Calculated properties

When Cu2PdSn [F-43m] is calculated with r2SCAN+rVV10, the heat of formation is -0.16 eV per atom.

We ran DFT (PBEsol) on PdSbPo [R3] and found that its heat of formation is -0.31 eV per atom.

When gamma-Cu3Sn is calculated with DFT (r2SCAN), the heat of formation is 0.09 eV per atom. Measurements on Cu3Sn (phase not stated) find a formation enthalpy of -8 kcal/mol (298 K).

When LiSmSe2 [P3m1] is calculated with DFT (r2SCAN), the heat of formation is -1.92 eV per atom.

We ran DFT (r2SCAN) on Li3Ge [Fm-3m] and found that its heat of formation is -0.35 eV per atom.

We ran DFT (r2SCAN) on K2LiTlF6 [I4/m] and found that its heat of formation is -2.69 eV per atom.

When KCuThTe3 [Cmcm] is calculated with DFT (r2SCAN), the heat of formation is -1.18 eV per atom.

When KNa2Nb2O2(PO4)3 [Cc] is calculated with DFT (r2SCAN), the heat of formation is -2.58 eV per atom.

When BaPt3P [P4mm] is calculated with DFT (PBEsol), the heat of formation is -0.77 eV per atom.

We ran r2SCAN+rVV10 on CsIn3Al2Te8 [C2/m] and found that its heat of formation is -0.58 eV per atom.

When SrSiN2 [P21/c] is calculated with DFT (r2SCAN), the heat of formation is -1.39 eV per atom.

We ran DFT (PBE) on BiPdTe3 [R3m] and found that its heat of formation is -0.21 eV per atom.

When yttrium platinum antimonide [P63mc] is calculated with DFT (r2SCAN), the heat of formation is -1.25 eV per atom.

When HgSnP2Se6 [P-1] is calculated with r2SCANh, the heat of formation is -0.26 eV per atom.

We ran DFT (r2SCAN) on Te2S [C2] and found that its heat of formation is 0.03 eV per atom.

We ran DFT (r2SCAN) on BiTe2 [P-3m1] and found that its heat of formation is -0.09 eV per atom.